We ran optB88-vdW//r2SCAN+rVV10 on the reaction O-H* + HfI4 → O-HfI3* + HI at a full inhibitor layer of acetic acid (bound by AcOH + OH* → C2H3O2* + H2O; 3.4 per nm²) on amorphous SiO2 with 4.1 OH per nm² (1.45 nm² cell) (remark: not checked against measurements; a higher saddle may lie on the way; an unconfirmed saddle; one patch of a glass that a learned potential made; the slab has a lower form) and found that its TS energy relative to separated reactants is -0.75 eV, its activation energy from the adsorbed state is 0.75 eV and its change in transition-state energy due to the inhibitor (inhibited − uninhibited, most favorable site on each) is 0.11 eV.